First-principles data

Formula & System & Theory & Remark & Kinetic energy of the Br along the normal (at 15.37 fs) [eV] & Kinetic energy of the Br along the normal (at 32.37 fs) [eV] & Kinetic energy of the Br along the normal (at 50.37 fs) [eV] & Kinetic energy of the Br along the normal (at 71.37 fs) [eV] & Kinetic energy of the Br along the normal (at 95.37 fs) [eV] & Kinetic energy of the Br along the normal (at 122.37 fs) [eV] \\
\hline
rearranged form of bare monoclinic HfO2(001), then modified (O replaced by 2 Br: 2.8 per nm²) & recoil ejection of Br from the surface, kick along the outward normal to the Br atom, which has 1 Br-Hf bond to the surface and is outermost, 1.06 nm² cell at 0 K, one trajectory after a recoil of 5.589 eV & r²SCAN molecular dynamics & the fragment may still share charge with the slab where its flight was stopped & 4.70 & 3.52 & 2.63 & 1.93 & 1.41 & 1.12 \\